Simulation summary

Task: estimate the r²SCAN result for In3AsSb2 [Pmm2].
Answer: crystal density 5.574 g/cc, nearest-neighbor distance averaged over all atoms 2.734 angstrom, cell parameter a 4.531 angstrom, cell length b 13.62 angstrom, unit-cell parameter c 6.399 angstrom and mean distance between the indium site and the 4 closest atoms 2.777 angstrom

Experiment gives ZnGa2Te4 (phase not stated) a density of 5.67 g/cm³ (defect chalcopyrite structure uncertain).
Task: estimate the r²SCAN result for zinc gallium telluride (ZnGa2Te4) [P-42m, No. 111].
Answer: crystal density 5.547 g/cc, nearest-neighbor distance averaged over all atoms 2.650 angstrom, cell parameter a 5.943 angstrom, unit-cell parameter c 6.061 angstrom and mean distance between the gallium site and the 4 closest atoms 2.650 angstrom